We ran r2SCAN meta-GGA on an O atom (of a hydroxyl; neighbours Ga at 1.94 Å (which has 4 O), Zn at 1.98 Å (4 O); H at 1.000 Å; 1.0 Å from the defect) at interstitial H (charge -1; as a hydroxyl; nearest metals Ga at 2.3 Å, Zn at 2.4 Å, Zn at 2.7 Å, Ga at 2.8 Å and In at 2.9 Å) in InGaZnO4 in a low-density amorphous state at 5.53 g/cm³ (remark: not checked against measurements; a learned potential made the glass; metals trap two of the electrons, and in HSE06 such forms are almost never as stable as charge +1; without the cell's charged background, about 0.2 eV higher per unit of positive charge; with the core hole its sign may differ) and found that its initial-state O 1s binding-energy shift (relative to its element's mean in the defect-free film) is 0.51 eV and its initial-state O 1s binding-energy shift (relative to the same atom without the defect) is 0.53 eV.

When an O atom (bonded to 3 Zn; 2.68 Å from the defect) at an O vacancy (charge +2; the missing O was bonded to 1 Ga and 2 Zn; nearest metals Zn at 2.3 Å, Zn at 2.6 Å, Zn at 2.7 Å, Zn at 2.7 Å and Ga at 3.1 Å) in amorphous Ga-Zn oxide (Ga:Zn = 1:5) is calculated with r2SCAN meta-GGA (remark: not checked against measurements; a learned potential made the glass; includes a lasting rearrangement of the glass; without the cell's charged background, about 0.2 eV higher per unit of positive charge; with the core hole its sign may differ), the initial-state O 1s binding-energy shift (relative to its element's mean in the defect-free film) is -0.38 eV and the initial-state O 1s binding-energy shift (relative to the same atom without the defect) is 0.56 eV.

When an O atom (bonded to 1 In, 1 Ga and 1 Zn; 3.44 Å from the defect) at an O vacancy holding one H (charge -1; as H on metal; the missing O was bonded to 2 In and 2 Zn; nearest metals In at 1.3 Å, In at 1.7 Å, In at 2.8 Å, Zn at 3.8 Å and Ga at 3.8 Å) in amorphous mixed oxide of indium, gallium and zinc in the atomic proportions 3:1:2 is calculated with r2SCAN meta-GGA (remark: not checked against measurements; a learned potential made the glass; metals trap two of the electrons, and in HSE06 such forms are almost never as stable as charge +1; without the cell's charged background, about 0.2 eV higher per unit of positive charge; with the core hole its sign may differ), the initial-state O 1s binding-energy shift (relative to its element's mean in the defect-free film) is 0.00 eV and the initial-state O 1s binding-energy shift (relative to the same atom without the defect) is -0.23 eV.

We ran r2SCAN meta-GGA on an O atom (bonded to 3 In; to 4 In without the defect; 3.55 Å from the defect) at interstitial H (charge -1; as H on metal; nearest metals In at 1.8 Å, In at 2.2 Å, In at 2.8 Å, In at 3.4 Å and In at 3.5 Å) in In2O3 in the amorphous phase (remark: not checked against measurements; a learned potential made the glass; usually not the lowest form at this charge; without the cell's charged background, about 0.2 eV higher per unit of positive charge; with the core hole its sign may differ) and found that its initial-state O 1s binding-energy shift (relative to its element's mean in the defect-free film) is -0.13 eV and its initial-state O 1s binding-energy shift (relative to the same atom without the defect) is -0.10 eV.

We ran r2SCAN meta-GGA on an O atom (neighbours In at 2.06 Å (which has 5 O), In at 2.09 Å (5 O), In at 2.11 Å (5 O)) in amorphous mixed oxide of indium, gallium and zinc in the atomic proportions 4:1:1 (defect-free quenched configuration #1) (remark: not checked against measurements; a learned potential made the glass) and found that its initial-state O 1s binding-energy shift (relative to its element's mean in the defect-free film) is -0.46 eV.